| compound | space group | system | functional | remark | result |
|---|---|---|---|---|---|
| bixbyite In2O3 | Ia-3 | interstitial H, charge +1, atom: In with 6 O at 2.08 to 2.68 Å, 3.7 Å from the defect | PBEsol ΔSCF on r2SCAN geometries | such values missed their lab check, which had only other elements | core-level In 3d binding-energy shift (relative to the same site in the perfect crystal) 0.61 eV; core-level In 3d binding-energy shift (relative to the mean over In's sites in the perfect crystal) 0.62 eV |
| H solute at the Σ9 (114)[1-10] STGB in bcc Mo | - | interstitial, 4.75 solute atoms per nm² | r2SCAN + Landauer transport | this method missed its lab check on pure metals' clean boundaries | specific resistance added to the clean boundary's -0.105 fΩ m²; specific resistance 0.786 fΩ m²; mean electron reflection probability 49.1 %; Landauer conductance per area 0.6250 ×10¹⁵ S/m² |
| a-InGaZnO4 (low density, 4.75 g/cc) | - | O atom (bonded to 2 In and 1 Zn at 1.96 to 2.08 Å), defect-free, quenched sample 5 | r2SCAN with semicore states | such values missed their lab check; a learned potential made the glass | quadrupole coupling C_Q of ¹⁷O 4.28 MHz |
| the gas-phase dissociative ionization e⁻ + AsHI → AsI⁺ + H + 2 e⁻ | - | - | PBE0-D3(BJ)//ωB97X-D3(BJ) | not checked against measurements | thermochemical threshold energy at 0 K 11.14 eV |